First-principles data

The recoil ejection of GaBr from the surface of reconstructed amorphous InGaZnO4 with OH, then OH replaced by Br at 5.2 per nm² (kick along the outward normal to the group GaBr as a whole with ligands that it shared with its neighbours, which has 4 Ga-O and 1 Br-In bonds to the surface and whose Ga lies 2.33 Å below the highest atom, 1.16 nm² cell at 0 K) was studied in RPBE on r2SCAN geometries (remark: not checked against measurements; a learned potential made the glass), where its frozen-atom removal energy (to take neutral GaBr far away with every atom frozen) equals 7.19 eV. The recoil ejection of Cl from the surface of molybdenum (100) (clean starting surface, added chlorine coverage 7.6 nm⁻²) (outermost surface Cl, 2-fold coordinated to Mo, kicked straight out along the normal, lateral cell area 0.79 nm², 0 K) was studied in PBEsol on r2SCAN geometries (remark: the same calculation in r2SCAN missed its lab check on differences between elements' cohesive energies), where its frozen-atom removal energy (to take neutral Cl far away with every atom frozen) equals 4.67 eV. The recoil ejection of AlF from the surface of AlN(0001) at an F coverage of 3/4 relative to the outermost Al atoms (whole AlF group kicked along the outward surface normal, 3 Al–N bonds to the surface, group's Al atom 1.67 Å below the topmost atom, 1.00 nm² cell, 0 K) was studied in r2SCAN+rVV10 on r2SCAN geometries (remark: not checked against measurements), where its frozen-atom removal energy (to take neutral AlF far away with every atom frozen) equals 9.72 eV. Within RPBE on r2SCAN geometries, the recoil ejection of Cl from the surface of hydroxylated monoclinic HfO2(001), with 7.6 bridging OH per nm², then modified (added HCl: 0.9 per nm²) (primary knock-on atom Cl in the topmost position, 1 Cl–Hf bond to the slab, directed along the normal toward vacuum, 1.06 nm² cell, 0 K) (remark: not checked against measurements) is found to have a frozen-atom removal energy (to take neutral Cl far away with every atom frozen) of 5.17 eV. The recoil ejection of Pd from the surface of bare (111) face of Pd (0 K, 0.79 nm² cell, outermost Pd kicked outward along the normal, 9 Pd-Pd bonds to the surface) was studied in PBEsol on r2SCAN geometries (remark: the same calculation in r2SCAN missed its lab check on differences between elements' cohesive energies), where its frozen-atom removal energy (to take neutral Pd far away with every atom frozen) equals 5.69 eV. The recoil ejection of H2O from the surface of 4.9 nm⁻² single-silanol α-cristobalite SiO2(101) modified by 1.2 nm⁻² HF (non-covalently held H2O, kicked as one body along the outward surface normal, H depth 0.12 Å from the topmost atom, 1.63 nm² cell, 0 K) was studied in RPBE on r2SCAN geometries (remark: not checked against measurements), where its frozen-atom removal energy (to take neutral H2O far away with every atom frozen) equals 0.53 eV. Within DFT-r2SCAN, the recoil ejection of H from the surface of Ge(100)-(2×1):H with one H per dimer Ge atom (primary knock-on atom H in the topmost position, 1 H–Ge bond to the slab, directed along the normal toward vacuum, 1.28 nm² cell, 0 K) (remark: this method missed its lab check on differences between elements' cohesive energies) is found to have a frozen-atom removal energy (to take neutral H far away with every atom frozen) of 3.16 eV. The recoil ejection of GeCl from the surface of Si0.5Ge0.5(100)-2×1:H (one per dimer atom) after H→Cl exchange at 4.9 per nm² (collective outward-normal kick to GeCl, 2 Ge-Ge and 1 Ge-Si surface bonds, Ge 2.06 Å below the highest atom, 1.22 nm² cell, 0 K) was studied in RPBE on r2SCAN geometries (remark: not checked against measurements), where its frozen-atom removal energy (to take neutral GeCl far away with every atom frozen) equals 4.08 eV. Within RPBE on r2SCAN geometries, the recoil ejection of AlF2 from the surface of aluminum (110) (clean starting surface, added fluorine coverage 4.4 nm⁻²) (whole AlF2 group kicked along the outward surface normal, 2 Al–F bonds to the surface, group's Al atom 1.43 Å below the topmost atom, 0.90 nm² cell, 0 K) (remark: the same calculation in r2SCAN missed its lab check on differences between elements' cohesive energies) is found to have a frozen-atom removal energy (to take neutral AlF2 far away with every atom frozen) of 3.54 eV. The recoil ejection of AlF from the surface of rearranged form of amorphous Al2O3 with OH, then modified (OH replaced by F: 5.4 per nm²) (kick along the outward normal to the group AlF as a whole, which has 2 Al-O and 2 Al-F bonds to the surface and whose Al lies 1.39 Å below the highest atom, 1.11 nm² cell at 0 K) was studied in HSE06 on r2SCAN geometries (remark: not checked against measurements; a learned potential made the glass), where its frozen-atom removal energy (to take neutral AlF far away with every atom frozen) equals 12.84 eV. The recoil ejection of O from the surface of fluorinated monoclinic ZrO2(-111), with 18.0 F per nm² (kick 50° from the outward normal at a random open azimuth to the O atom, which has 3 O-Zr bonds to the surface and lies 1.89 Å below the highest atom, 1.33 nm² cell at 0 K) was studied in HSE06 on r2SCAN geometries (remark: not checked against measurements), where its frozen-atom removal energy (to take neutral O far away with every atom frozen) equals 9.22 eV. Within PBEsol on r2SCAN geometries, the recoil ejection of Cl from the surface of Si(100)-(2×1):H surface (initially one H per dimer atom) with HCl added at a coverage of 5.1 nm⁻² (primary knock-on atom Cl in the topmost position, 1 Cl–Si bond to the slab, directed along the normal toward vacuum, 1.18 nm² cell, 0 K) (remark: the same calculation in r2SCAN missed its lab check on differences between elements' cohesive energies) is found to have a frozen-atom removal energy (to take neutral Cl far away with every atom frozen) of 4.71 eV.